First-principles data

Compound & Symmetry & System & Theory & Result \\
\hline
GeSiTi2 & No. 47 & - & SCAN & calculated Eg 0.00 eV \\
Cd2N2Zn & No. 139 & -1.5% uniaxial deformation along [110] & GGA-PBEsol & DOS near EF (about ±0.2 eV) 0.096 states/eV per atom; E_strain 0.818 meV per atom; stress along the uniaxial loading direction (positive for tension) -1.209 GPa \\
CdO2Sn & No. 99 & under 4.5 GPa pressure & rev-vdW-DF2 & average volume per atom 15.4 Å^3/atom \\
SnSi9 & Imm2 & - & PET-OMAD-S (machine-learned potential) & Debye temperature from elastic constants 460.5 K \\